Computed values

Compound; Space group; System; Theory; Remark; Result
Mo₂BiAgO₈; I-4, #82; -; DFT (r2SCAN); -; "rms vibrational amplitude of oxygen in the c direction at 298 K 0.112 Å; u_rms,⊥c(O, 298 K) 0.111 Å"
HgNO₃I; Pnma, #62; -; r2SCAN+rVV10; -; "main component Vzz of the EFG tensor at Hg -35.3 ×10²¹ V/m²; (Vxx − Vyy)/Vzz at the Hg site 0.50; magnitude of CQ(Hg) 330 MHz; highest Hg NQR frequency 172 MHz; main component Vzz of the EFG tensor at N 0.22 ×10²¹ V/m²; (Vxx − Vyy)/Vzz at the N site 0.27"
Y6AuTe5; C2/m; -; r2SCAN+rVV10; -; "main component Vzz of the EFG tensor at Au 4.77 ×10²¹ V/m²; (Vxx − Vyy)/Vzz at the Au site 0.67; magnitude of CQ(Au) 63.1 MHz; highest Au NQR frequency 33.8 MHz"
MgAgP₂O₇; C2, #5; -; DFT (r2SCAN); -; "P a-axis RMS displacement at 298 K 0.067 Å; rms vibrational amplitude of P in the b direction at 298 K 0.067 Å; rms vibrational amplitude of phosphorus in the c direction at 298 K 0.066 Å; O a-axis RMS displacement at 298 K 0.096 Å; rms vibrational amplitude of O in the b direction at 298 K 0.087 Å; rms vibrational amplitude of oxygen in the c direction at 298 K 0.097 Å"
benitoite-type SnBaSi₃O₉; -; tin antisite on the silicon site (Sn_Si), under the most favorable growth conditions for the defect; r2SCAN with HSE06 band edges; -; defect formation energy of the +1 charge state for EF at the valence band edge 0.80 eV
NbPt3; P21/m; -; PBE0; -; formation energy per atom -0.82 eV atom⁻¹
R3m MoS2(0001) on R-3m Bi2Te2Se(0001); -; -; r2SCAN+rVV10 with HSE06 band edges; this method missed its lab check; "valence band offset Ev(MoS₂) − Ev(Bi₂Te₂Se) -0.30 eV; conduction band offset Ec(MoS₂) − Ec(Bi₂Te₂Se) 0.87 eV"
TiAuB; Cmcm; -; DFT (r2SCAN); -; "magnitude of CQ(Au) 163 MHz; highest Au NQR frequency 81.7 MHz; (Vxx − Vyy)/Vzz at the B site 0.43"
CrOBr; Pmmn; -; r2SCAN+SOC; -; orbital magnetic moment of chromium with spins along the b axis -0.010 μ_B
AlCaF₆; Fm-3m, #225; -; hybrid DFT (HSE06); -; calculated band gap Eg 0.77 eV
MgHf2O5; Cmcm; O vacancy, site 8f at 0 0.05 0.11; r2SCAN with HSE06 band edges; further charges may be stable; transition level ε(-/2-) measured down from the CBM 0.50 eV
NbTaMgO₆; P2₁2₁2, #18; -; DFT (r2SCAN); -; "root-mean-square displacement of Mg along one axis at 298 K 0.074 Å; root-mean-square displacement of Ta along one axis at 298 K 0.057 Å; root-mean-square displacement of Nb along one axis at 298 K 0.058 Å; root-mean-square displacement of O along one axis at 298 K 0.074 Å"